First-principles data

With HSE06, we obtain for the (Si_C + V_C) complex in 4H-silicon carbide (remark: Si_C–v_C can rearrange into a lower defect) a net spin moment at charge +2 of 0 μ_B, a net spin moment at charge +1 of 1 μ_B, a net spin moment at charge 0 of 0 μ_B and a net spin moment at charge -1 of 1 μ_B.
With r2SCAN, we obtain for V_Ga-mediated Sc_Ga diffusion in zinc-blende gallium arsenide (charge state -3) a migration barrier for 3D diffusion of 2.04 eV and a highest transition-state energy among solute hops of 0.41 eV.